* indium phosphide, (110) film, ~10 Å thick, outermost P replaced by Sb: DFT-PBEsol computed band gap 0.2 eV
* Ge2N2O (Cmc21), (0 1 0) surface plane, 11.7 Å slab: DFT-PBE computed band gap 1.7 eV